First-principles data

Formula	System	Functional	Remark	Total electron impact ionisation cross-section at 15 eV [Å²]	Total electron impact ionisation cross-section at 20 eV [Å²]	Total electron impact ionisation cross-section at 30 eV [Å²]	Total electron impact ionisation cross-section at 50 eV [Å²]	Total electron impact ionisation cross-section at 70 eV [Å²]	Total electron impact ionisation cross-section at 100 eV [Å²]
gaseous PtF4	name: platinum tetrafluoride	binary-encounter-Bethe (BEB) theory on G0W0 levels//ωB97X-D3(BJ)	not checked against measurements	0.185	1.61	4.65	7.83	9.14	9.75